First-principles data

crystal & symmetry & theory & result \\
\hline
C$_2$H$_5$N$_5$ & P3$_1$ & r2SCAN+rVV10 & Bader volume averaged over C sites 7.5 Å^3; Bader volume averaged over H sites 3.9 Å^3; Bader volume averaged over N sites 13.3 Å^3 \\
K$_2$PdC$_2$ & P$\bar{3}$m1 & r²SCAN & Bader volume averaged over K sites 23.4 Å^3; Bader volume averaged over Pd sites 35.3 Å^3; Bader volume averaged over C sites 18.3 Å^3 \\
(NH$_4$)$_4$(UO$_2$)$_2$(C$_2$O$_4$)$_3$(SCN)$_2$·2H$_2$O & P$\bar{1}$ & r2SCAN+rVV10 & Bader volume averaged over U sites 14.8 Å^3; Bader volume averaged over C sites 6.1 Å^3; Bader volume averaged over O sites 16.2 Å^3; Bader volume averaged over N sites 16.9 Å^3; Bader volume averaged over H sites 2.5 Å^3; Bader volume averaged over S sites 29.3 Å^3 \\
La$_5$Rh$_2$In & I4/mcm & r²SCAN & Bader volume averaged over La sites 26.9 Å^3; Bader volume averaged over Rh sites 29.1 Å^3; Bader volume averaged over In sites 42.5 Å^3 \\
TiV$_2$S$_6$ & C2/m & r2SCAN+rVV10 & Bader volume averaged over Ti sites 8.5 Å^3; Bader volume averaged over V sites 8.7 Å^3; Bader volume averaged over S sites 23.7 Å^3 \\
W$_4$Cr$_3$ & P6/mmm & r²SCAN & Bader volume averaged over W sites 16.4 Å^3; Bader volume averaged over Cr sites 11.0 Å^3 \\
La$_6$ZnSi$_2$ & Immm & r²SCAN & Bader volume averaged over La sites 30.1 Å^3; Bader volume averaged over Zn sites 35.1 Å^3; Bader volume averaged over Si sites 28.9 Å^3 \\
CuSeO$_3$ (cupric selenite) & C2/m & r2SCAN+U+rVV10 & Bader volume averaged over Cu sites 9.0 Å^3; Bader volume averaged over Se sites 16.4 Å^3; Bader volume averaged over O sites 13.8 Å^3 \\
Ba$_3$Mg$_2$P$_4$ & C2/m & r2SCAN+rVV10 & Bader volume averaged over Ba sites 27.5 Å^3; Bader volume averaged over Mg sites 6.9 Å^3; Bader volume averaged over P sites 37.1 Å^3 \\
RbAgS & Cmcm & r2SCAN+rVV10 & Bader volume averaged over Rb sites 26.7 Å^3; Bader volume averaged over Ag sites 26.9 Å^3; Bader volume averaged over S sites 31.7 Å^3 \\
HfNiIrIn & F$\bar{4}$3m & r²SCAN & Bader volume averaged over Hf sites 12.8 Å^3; Bader volume averaged over Ni sites 14.1 Å^3; Bader volume averaged over Ir sites 22.6 Å^3; Bader volume averaged over In sites 15.5 Å^3 \\
Rh$_5$PdAl$_4$ & P4/mmm & r²SCAN & Bader volume averaged over Rh sites 20.0 Å^3; Bader volume averaged over Pd sites 15.9 Å^3; Bader volume averaged over Al sites 4.8 Å^3 \\
ErCuAl & P$\bar{6}$2m & r²SCAN & Bader volume averaged over Er sites 16.4 Å^3; Bader volume averaged over Cu sites 23.0 Å^3; Bader volume averaged over Al sites 15.8 Å^3 \\
ZnAs2O4 & P42/mbc & r²SCAN & Bader volume averaged over Zn sites 8.5 Å^3; Bader volume averaged over As sites 19.1 Å^3; Bader volume averaged over O sites 13.3 Å^3 \\
C$_6$H$_{14}$Cl$_2$Na$_2$O$_9$S$_2$ & C2/c & r2SCAN+rVV10 & Bader volume averaged over Na sites 8.1 Å^3; Bader volume averaged over H sites 5.4 Å^3; Bader volume averaged over C sites 7.7 Å^3; Bader volume averaged over O sites 17.1 Å^3; Bader volume averaged over S sites 5.0 Å^3; Bader volume averaged over Cl sites 31.6 Å^3 \\
U$_4$PSe$_3$ & P2/m & r²SCAN & Bader volume averaged over U sites 22.5 Å^3; Bader volume averaged over P sites 25.9 Å^3; Bader volume averaged over Se sites 27.1 Å^3 \\